HSE run on Ba2ScSnO6 in Fm-3m, No. 225, In substituting for Sn, 1 of 4 replaced finished: D(E) averaged from about 0.4 eV below to about 0.4 eV above E_F = 0.600 states/eV per atom
GGA-PBEsol run on PtAuAg2 in Pmm2, No. 25 finished: D(E) averaged from about 0.4 eV below to about 0.4 eV above E_F = 0.384 states/eV per atom
mBEEF run on Ca4ZnAl in P4/mmm finished: D(E) averaged from about 0.4 eV below to about 0.4 eV above E_F = 0.657 states/eV per atom
HSE12s run on Sc4BBrCl4 in C2/m finished: D(E) averaged from about 0.4 eV below to about 0.4 eV above E_F = 0.306 states/eV per atom
r2SCAN+rVV10 run on Si3CGe2 in P3m1, No. 156, Sb substituting for Ge (site 1 of 2), 1 of 8 replaced finished: D(E) averaged from about 0.4 eV below to about 0.4 eV above E_F = 0.149 states/eV per atom
GGA-PBEsol run on Mn2CoCu3Ni2 in Fmmm, No. 69 finished: D(E) averaged from about 0.4 eV below to about 0.4 eV above E_F = 0.723 states/eV per atom, spin polarization near the Fermi level = 14.54 %, largest on-site spin moment = 3.281 μ_B, energy relative to the composition-weighted average of MnCo2Ni and MnCu2Ni in their P4/mmm forms = 6.230 meV/atom
GGA-PBEsol run on Sn2SiGe3 in I-4m2, No. 119, neutral Ge on the Sn site, simulation box of 30 atoms finished: D(E) averaged from about 0.4 eV below to about 0.4 eV above E_F = 0.070 states/eV per atom
DFT-LDA run on Mg15Y in P-6m2, No. 187 finished: D(E) averaged from about 0.4 eV below to about 0.4 eV above E_F = 0.426 states/eV per atom
r²SCAN run on Mg5PdAl in P4/mmm, No. 123 finished: D(E) averaged from about 0.4 eV below to about 0.4 eV above E_F = 0.340 states/eV per atom
DFT-LDA run on Ca2Pt3CuGa4 in P-4m2, No. 115, Au substituting for Cu, 1 of 4 replaced finished: D(E) averaged from about 0.4 eV below to about 0.4 eV above E_F = 0.468 states/eV per atom
GGA-PBEsol run on Sc3Pd2In4 in P3, No. 143, Lu substituting for Sc, 1 of 9 replaced finished: D(E) averaged from about 0.4 eV below to about 0.4 eV above E_F = 0.423 states/eV per atom
GGA-PBEsol run on AgS2 in Pa-3, No. 205 finished: D(E) averaged from about 0.4 eV below to about 0.4 eV above E_F = 0.457 states/eV per atom